Calculated properties

With GGA-PBEsol, we obtain for PbSnZnSe3 [Imm2] a calculated Eg of 0.00 eV.